crystal & system & theory & remark & result \\
\hline
adlayer of acac on Al-terminated θ-CuAl2(001) & 1.46 nm² cell, acac: acetylacetonate & optB88-vdW//rev-vdW-DF2 & not checked against measurements; the surface itself rearranges; a forced packing, past saturation & average formation energy per adsorbate at a coverage of 4.8 nm⁻², relative to gas-phase CH4, H2O and H2 3.58 eV; average formation energy per adsorbate at a coverage of 5.5 nm⁻², relative to gas-phase CH4, H2O and H2 4.43 eV \\
Al/Ni-terminated NiAl(110) with an adlayer of Cl atoms & surface cell area 0.94 nm² & rev-vdW-DF2 & not checked against measurements & E_f per adsorbate at 1.1 nm⁻² (average, referenced to Cl2(g)) -1.91 eV; E_f per adsorbate at 6.4 nm⁻² (average, referenced to Cl2(g)) -2.00 eV; E_f per adsorbate at 8.5 nm⁻² (average, referenced to Cl2(g)) -2.02 eV; E_f per adsorbate at 9.6 nm⁻² (average, referenced to Cl2(g)) -1.91 eV; E_f per adsorbate at 10.7 nm⁻² (average, referenced to Cl2(g)) -1.75 eV; E_f per adsorbate at 12.8 nm⁻² (average, referenced to Cl2(g)) -1.38 eV \\